formula; symmetry; system; functional; calculated VBM–CBM gap [eV]
tetragonal Y2ScCu3; P4/mmm, no. 123; (110)-oriented surface, 9.5 Å thick; HSE06; 0.00